DFT results

transition-state theory on r2SCAN+rVV10 run on H–Si(110) (every top-layer Si singly H-terminated), reaction Si-H* + SiH4 → Si-SiH3* + H2, A = 1.25 nm², P = 10 Pa (remark: not checked against measurements) finished: log10 of the pre-exponential factor for product desorption in s⁻¹ at 250 °C = 11.4, log10 of the first-order rate constant for desorption of the gaseous product in s⁻¹ at 250 °C = 11.9
transition-state theory on r2SCAN+rVV10 run on methylated amorphous SiO2 (a model of SiOCH), with 2.8 Si-CH3 and 1.4 OH per nm², reaction O-H* + AsH3 → O-AsH2* + H2, 1.45 nm² cell, gas at 10 Pa (remark: not checked against measurements; one patch of a glass that a learned potential made; the slab may have a lower form) finished: log10 of the pre-exponential factor for product desorption in s⁻¹ at 250 °C = 12.2, log10 of the first-order rate constant for desorption of the gaseous product in s⁻¹ at 250 °C = 12.6